Calculated properties

Q: What does LAK on r²SCAN geometries give for an O atom (bonded to 1 In and 2 Ga; 3.21 Å from the defect) at an O vacancy holding two H (charge 0; as two H on metals; the missing O was bonded to 2 In, 1 Ga and 1 Zn; nearest metals Ga at 1.8 Å, In at 2.2 Å, In at 2.3 Å, Zn at 2.3 Å and In at 3.6 Å) in a-InGaZnO4 cooled at a rate of 270 × 10¹² K/s (remark: such values missed their lab check; a learned potential made the glass)?
A: The ¹⁷O QCC (C_Q) is 4.32 MHz.